Compound	Symmetry	Method	Result
TlNpH₂F₈	P1̄, #2	r2SCAN+rVV10	H–F nearest-neighbor distance 0.97 angstrom; Np–F nearest-neighbor distance 2.03 angstrom; Tl–F nearest-neighbor distance 2.78 angstrom
Sr₃Au₂Sn	P4/mmm, #123	r²SCAN	5d-projected electron count per Au site in the occupied bands 9.9; centroid of the occupied Au 5d PDOS (E_F = 0) -4.57 eV; 5s-projected electron count per Sn site in the occupied bands 1.8; centroid of the occupied Sn 5s PDOS (E_F = 0) -6.91 eV; 5p-projected electron count per Sn site in the occupied bands 3.5; centroid of the occupied Sn 5p PDOS (E_F = 0) -1.53 eV
Ca₂Pt₄AgGa₃	P4̄m2, #115	r²SCAN	lightness (L*) 81; color coordinate a* -1; b* 6; chroma (C*_ab) 6
Ta₂Al₄C₅	R3̄m, #166	r²SCAN	ħω_p (intraband, unscreened) 2.98 eV; lowest of the three principal unscreened plasma energies 0.97 eV; lowest-energy plasmon 1.53 eV; width of the transparent region above the plasmon frequency 0.00 eV; solar absorptance of an opaque sample 59 %; VLT (10 nm film) 46 %
CaZnGe₂O₆	C2/c, #15	r²SCAN	3d-projected electron count per Zn site in the occupied bands 9.9; mean energy of the filled zinc 3d states measured from the valence band edge -3.88 eV; 4s-projected electron count per Ge site in the occupied bands 0.5; mean energy of the filled germanium 4s states measured from the valence band edge -7.06 eV; 4p-projected electron count per Ge site in the occupied bands 1.0; mean energy of the filled germanium 4p states measured from the valence band edge -3.74 eV
Pu₃Cl₇F	Cm, #8	r2SCAN+rVV10	magnetization M 1.5 μB/atom
Bi₃SiO₇	P6₃, #173	r²SCAN	EFG tensor eigenvalue V_zz for Bi -23.8 ×10²¹ V/m²; bismuth electric field gradient (EFG) asymmetry parameter 0.81; abs(C_Q) for Bi 243 MHz; highest Bi NQR frequency 38.2 MHz; EFG tensor eigenvalue V_zz for Si -1.38 ×10²¹ V/m²; silicon electric field gradient (EFG) asymmetry parameter 0.00
RaIrF₆	R3̄, #148	r2SCAN shifted to the HSE06 gap	computed absorption onset energy minus bandgap 0.07 eV; direct optical absorption onset E_onset at 10 μm⁻¹ 5.42 eV; optical absorption coefficient for vertical transitions at a wavelength of 589 nm 0.00 per μm; ideal PCE at 0.5 μm absorber thickness (direct transitions only) 4.7 %